First-principles data

PdZn2 [Fm-3m]; DFT-LDA (remark: without LO-TO splitting); highest phonon wavenumber at q = 0 (without LO–TO splitting): 201 cm⁻¹